compound	system	method	remark	thermodynamically stable charge state for all Fermi levels in the Al0.25Ga0.75N gap [e]
Al dangling bond backed by three N, with the Al replaced by Zn, near the Si3N4/polar Al0.25Ga0.75N interfaces	0.7 Å into the Al0.25Ga0.75N from interface 1, the metal face, (0001), of Al0.25Ga0.75N against Si3N4	HSE06	one site in one model; shallow levels aren't counted	0.00